First-principles data

Ca5SbP2 (Fmmm), Bi substituting for P, 1 in 8 by r²SCAN+SOC => density of states within about 0.4 eV of the Fermi energy 0.277 states/eV per atom
Ti5V2C3 (R-3m), B incorporated on the C sublattice (site 1 of 2), 1 in every 12 substituted by DFT-r2SCAN => length of lattice vector a 2.996 Å, length of lattice vector c 49.64 Å, mean dopant–neighbour distance over the 6 closest atoms 2.164 Å, volume change per atom 1.107 %
Ti4Pt3NiGe4 (P-4m2), Sb incorporated on the Ge sublattice (4-fold site), 1 in every 16 substituted by DFT-r2SCAN => length of lattice vector a 4.145 Å, length of lattice vector c 11.90 Å, mean dopant–neighbour distance over the 4 closest atoms 2.629 Å, volume change per atom 0.907 %
Cs2SrSn2Se4 (010) surface (C2/m), 8.5 Å thick film by HISS (remark: doubtful: the cells may differ in a second way, such as a distortion that only some of them made, so their differences needn't come from the stated change) => E_vac − E_VBM 4.64 eV